Calculations on Ru2CaS5O in Cm with r2SCAN meta-GGA (remark: doubtful: it includes the strain energy of another functional's geometry) yield an energy of mixing from CaRu2O6 and CaRu2S6 in the P-31m structure of 31.48 meV/atom.

Calculations on Ru2CaSO5 in Cm with SevenNet-0 (machine-learned potential) (remark: doubtful: the cell and its end members may not have kept one structure) yield an energy of mixing from CaRu2O6 and CaRu2S6 in the P-31m structure of 59.26 meV/atom.